Calculations on CsLa2I5 (space group I4/mcm) with r²SCAN+rVV10 yield a volume of 39.4 Å³ per atom. With r2SCAN, we obtain for Ce5Pa (space group I4_1/amd, tetragonal) a volume of 25.3 Å³ per atom.